DFT results

[LDA] Ge2SeTe (Pmn2_1), shear strain of +2.25% between the [001] and [010] directions: strain energy per atom = 0.659 meV/atom, shear stress component = 0.387 GPa, hole effective mass (harmonic mean over directions) = 0.253 m₀